Simulation summary

We ran DFT-PBEsol on ZrIn2Ga (P4/mmm) and found that its formation energy from the elements is -0.3 eV atom⁻¹.
We ran MS-B86bl on β-Al2O5Ti (Cmcm) (remark: doubtful: it includes the strain energy of another functional's geometry) and found that its formation energy from the elements is -2.9 eV atom⁻¹. When it is measured, the formation enthalpy is -2625.5 kJ/mol (298 K).
When tetragonal CdS5Sr4 (I4/mmm) is calculated with DFT-r2SCAN, the formation energy from the elements is -2.1 eV atom⁻¹.
We ran DFT (LDA) on tetragonal CdGa2Nb (P4/mmm) and found that its formation energy from the elements is -0.1 eV atom⁻¹.
When cubic GeZr (Fm-3m) is calculated with OFR2, the formation energy from the elements is -0.8 eV atom⁻¹.
When monoclinic CaSSn2SrTe3 (Pm) is calculated with vdW-DF2, the formation energy from the elements is -1.1 eV atom⁻¹.
When trigonal C3Nb2Ta3Ti (P3m1) is calculated with MS2 (remark: doubtful: it includes the strain energy of another functional's geometry), the formation energy from the elements is -0.6 eV atom⁻¹.
When rhombohedral AlIn2N5Sc2 (R-3m) is calculated with revTPSS (remark: doubtful: it includes the strain energy of another functional's geometry), the formation energy from the elements is -0.9 eV atom⁻¹.
When orthorhombic Al4AsP2Sb (Amm2) is calculated with r²SCAN+D3(BJ) (remark: doubtful: it includes the strain energy of another functional's geometry), the formation energy from the elements is -0.5 eV atom⁻¹.
We ran r²SCAN+D3(BJ) on tetragonal AuLi5O2Te (P4/mmm) (remark: doubtful: it includes the strain energy of another functional's geometry) and found that its formation energy from the elements is -1.4 eV atom⁻¹.
When tetragonal Ag2Ca3Cu (P4/mmm) is calculated with BLYP, the formation energy from the elements is -0.4 eV atom⁻¹.
When tetragonal Ga2S2Te (I41md) is calculated with DFT-PBEsol, the formation energy from the elements is -0.6 eV atom⁻¹.
We ran DFT (LDA) on rhombohedral Cd3SSe4Sn2 (R3m) (remark: doubtful: it includes the strain energy of another functional's geometry) and found that its formation energy from the elements is -0.5 eV atom⁻¹.
We ran PET-OMat-S (machine-learned potential) on tetragonal Rh4V (I4/m) and found that its formation energy from the elements is -0.2 eV atom⁻¹.
We ran DFT-PBEsol on Cs2Pb2I2Cl3Br (Amm2) and found that its formation energy from the elements is -1.4 eV atom⁻¹.
When orthorhombic N4NbTa3 (Pmm2) is calculated with DFT-HSE06 (remark: doubtful: it includes the strain energy of another functional's geometry), the formation energy from the elements is -1.3 eV atom⁻¹.
We ran DFT-r2SCAN on tetragonal Cu3Ir (I4/mmm) and found that its formation energy from the elements is 0.1 eV atom⁻¹.
We ran PET-MAD-S 1.6+D3(BJ) (machine-learned potential) on Al4TeSe2S (Pm) and found that its formation energy from the elements is -0.8 eV atom⁻¹.
We ran rSCAN on tetragonal NTa2Zr (P4/nmm) (remark: doubtful: it includes the strain energy of another functional's geometry) and found that its formation energy from the elements is -1.0 eV atom⁻¹.
We ran DFT-r2SCAN on tetragonal Al2As5In3 (I-4m2) and found that its formation energy from the elements is -0.5 eV atom⁻¹.
When rhombohedral CoF6Na (R-3) is calculated with BLYP, the formation energy from the elements is -2.0 eV atom⁻¹.
When rhombohedral CCl6Ga4O (R3m) is calculated with SevenNet-0+D3(BJ) (machine-learned potential), the formation energy from the elements is -0.8 eV atom⁻¹.
We ran r²SCAN-L on Ca2AgSn (Fm-3m) and found that its formation energy from the elements is -0.5 eV atom⁻¹.
When rhombohedral F6HgSi (R-3) is calculated with DFT-HSE06, the formation energy from the elements is -2.6 eV atom⁻¹.